Computed values

## crystalline W3ZrC4/Al2O3 stack, interfacial oxygen 7 nm⁻²
DFT (r2SCAN) results
remark: a learned potential made the glass; this method failed its lab check
WF_eff: 4.434 eV

## Bi2O2Se(103) on top of LiTa3O8(11-1)
r2SCAN+rVV10 with HSE06 band edges results
valence band offset (film relative to the substrate): 1.78 eV

## V2B3(010) deposited on YPt3(100)
r2SCAN+rVV10 results
work of separation: 6.37 J m⁻²
closest atomic contact across the interface: 2.47 Å
V_CPD: -0.98 eV

## AuZn(100) deposited on MgO(100)
r2SCAN+rVV10 results
remark: this method failed a lab check: work of separation
work of separation: 0.80 J m⁻²

## Ta5Ge3(110) deposited on AlSb(110)
r2SCAN+rVV10 results
closest atomic contact across the interface: 2.48 Å
interfacial dipole shift: -0.36 eV

## tungsten replacing titanium at the interface of C54 TiSi2(111) on Si(001), 1.12×10¹⁴ per cm²
hybrid DFT (HSE06) results
remark: an idealized interface; the same calculation in r2SCAN failed its lab check
interface segregation energy relative to bulk C54-TiSi2: -0.03 eV
electron barrier change due to interface doping, ΦBn(doped) − ΦBn(clean): -0.03 eV

## P21/m Ir4Si5(001) on Pn-3m SiC2N4(111)
r2SCAN+rVV10 with HSE06 band edges results
remark: this method failed a lab check: a barrier's change between two metals on one substrate
n-type Schottky barrier height: 1.94 eV
p-type Schottky barrier height: 3.62 eV

## film of Cr(110) on monazite-structured LaPO4(001)
r2SCAN+rVV10 with HSE06 band edges results
n-type Schottky barrier height: 2.83 eV